{"formula": "Si2N2O (disilicon dinitride oxide)", "case": "struck O lattice atom, sinoite-type, a > b > c, coordinated by 2 Si, 200-atom cell, T = 0 K, initial velocity along [-0.25 0.08 -1], 75° from a bond vector toward a neighbor, aimed to miss the Si atom 4.8 Å ahead by 0.5 Å, one run at a recoil energy of 10.9 eV", "xc": "r²SCAN molecular dynamics", "d_min(O–Si) reached in the cell [Å]": 1.57, "d_min(Si–Si) reached in the cell [Å]": 2.47}
{"formula": "hexafluorobutadiene adsorbed on α-cristobalite SiO2(101) with 4.9 Si-CH3 per nm²", "case": "coverage 0.61 × 10¹⁴ cm⁻², molecular state", "xc": "ωB97M-V//r²SCAN+rVV10", "remark": "not checked against measurements; at best metastable, as a reacted form is lower in r2SCAN+rVV10", "E_slab+ads − E_slab − E_ads,free [eV]": -0.34}
{"formula": "amorphous Si3N4 with 4.3 NH2 and 4.3 NH per nm²", "case": "reaction N-H* + MoO2Cl2 → N-MoO2Cl* + HCl at a full inhibitor layer of pinacolborane (bound by HBpin + H* → BC6H12O2* + H2; 1.7 per nm²), less one molecule per cell,, 1.16 nm² cell", "xc": "r²SCAN+rVV10", "remark": "one patch of a glass that a learned potential made; the slab has a lower form", "QTAIM charge of the reacting N atom at the transition state [e]": -1.66, "QTAIM charge of the reacting H atom at the transition state [e]": 0.41, "QTAIM charge of the reacting Mo atom at the transition state [e]": 2.49, "QTAIM charge of the reacting Cl atom at the transition state [e]": -0.53}
{"formula": "oxidative attack of H2O2 on the Si–Si bond of the SiGe model cluster SiH2(OH)-Si(GeH3)3 in aqueous solution", "case": "3 additional explicit water molecules, 1 M etchant, stepwise oxidation", "xc": "ωB97M-V/C-PCM//B3LYP-D4", "remark": "this method missed its lab check", "relative Gibbs energy of the pre-reactive complex (25 °C, separated reactants as zero) [kJ/mol]": 30.2, "G(first intermediate, adduct) − G(separated reactants) at 25 °C [kJ/mol]": 86.7, "G(INT2, adduct) − G(separated reactants) at 25 °C [kJ/mol]": 43.4, "Gibbs energy of the third transition state relative to the separated reactants (Si-O forms, Si-Si breaks, O-O breaks and 2 H transfers, 25 °C) [kJ/mol]": 93.4, "free energy of the product complex with respect to the isolated reactants at 25 °C [kJ/mol]": -477.2}
{"formula": "two-atom system of uncharged Na and Os in free space", "case": "head-on approach along the lowest potential curve found, at the stated c.m. energy", "xc": "scalar-relativistic r²SCAN", "remark": "not checked against measurements; lacks spin-orbit coupling, which matters here", "distance of closest approach at 1 eV [Å]": 1.944, "distance of closest approach at 3 eV [Å]": 1.790, "distance of closest approach at 10 eV [Å]": 1.525, "distance of closest approach at 30 eV [Å]": 1.265, "distance of closest approach at 100 eV [Å]": 0.993}
{"formula": "adjacent S vacancies on opposite sides of the layer in free-standing monolayer 1T-ZrS2", "xc": "HSE06", "remark": "a shallow level, mostly set by the cell's size; depends on the cell's size; such values missed their lab check", "(1+/2+) level relative to the valence band maximum [eV]": 1.47, "(1+/2+) level's depth below the conduction band minimum [eV]": 0.59, "vacuum-aligned ε(+2/+1) [eV]": -5.64}
{"formula": "rhombohedral yttrium oxyfluoride", "sg": "R-3m, #166", "case": "Si incorporated on the F sublattice", "xc": "DD-RSH-CAM", "remark": "the host's gap may be too wide", "(1−/0) level relative to the valence band maximum [eV]": 6.30, "(1−/0) level's depth below the conduction band minimum [eV]": 2.23}
{"formula": "a-InGaZnO (In:Ga:Zn = 1:3:2)", "case": "O atom (of a hydroxyl; neighbours Ga at 1.96 Å (which has 5 O), Zn at 2.21 Å (5 O); H at 0.966 Å; 0.97 Å from the defect) at interstitial H (charge -1; as a hydroxyl; nearest metals Ga at 2.4 Å, Zn at 2.6 Å, In at 2.9 Å, Zn at 3.0 Å and Zn at 3.0 Å)", "xc": "r²SCAN ΔSCF", "remark": "a learned potential made the glass; metals trap two of the electrons, and in HSE06 such forms are almost never as stable as charge +1; includes a lasting rearrangement of the glass; without the cell's charged background, about 0.2 eV higher per unit of positive charge", "XPS chemical shift ΔEb of the O 1s level relative to its mean in the defect-free film [eV]": 0.46}
{"formula": "gaseous SnMeF3", "case": "name: trifluoro(methyl)tin", "xc": "binary-encounter-Bethe (BEB) theory on Hartree-Fock orbitals with an ωB97M-V threshold", "remark": "not checked against measurements", "maximum total electron-impact ionization cross section [Å²]": 8.06, "electron ionization (EI) cross-section peak energy [eV]": 102}
{"formula": "Sr-doped antipolar orthorhombic Pbca ZrO2 with 3.12% Sr on the cation sites and 1.56% charge-compensating O vacancies on the O sites", "case": "εxx = εyy = -2% referred to the polar phase's (001) plane, this phase's own lowest-energy orientation, one SQS realization, Zr31SrO63", "xc": "PBEsol", "remark": "not checked against measurements", "ΔE relative to the polar Pca2_1 film [meV per formula unit]": -39.3}
{"formula": "two-atom system of uncharged Y and W in free space", "case": "zero of energy at infinitely separated atoms, lowest electronic state obtained", "xc": "scalar-relativistic LDA", "remark": "not checked against measurements; lacks spin-orbit coupling, which matters here", "pair potential V(r) at r = 1.1 Å [eV]": 134.4, "pair potential V(r) at r = 1.2 Å [eV]": 83.14, "pair potential V(r) at r = 1.3 Å [eV]": 50.83, "pair potential V(r) at r = 1.4 Å [eV]": 29.93, "pair potential V(r) at r = 1.5 Å [eV]": 16.65, "pair potential V(r) at r = 1.6 Å [eV]": 8.337}
{"formula": "gas-phase reaction TiCp2(NMe2)2 → TiCp2H(NMe2) + MeN=CH2", "xc": "r²SCAN-D4//PBE0-D3(BJ)", "remark": "not checked against measurements", "single-step enthalpy barrier at 298 K [kJ/mol]": 184.0}